At the r2SCAN meta-GGA level, KLi<sub>2</sub>AsS<sub>4</sub> (I-42m) shows a mean Bader atomic volume of potassium of 19.9 Å^3, a mean Bader atomic volume of lithium of 4.1 Å^3, a mean Bader atomic volume of arsenic of 14.0 Å^3 and a mean Bader atomic volume of sulfur of 34.3 Å^3.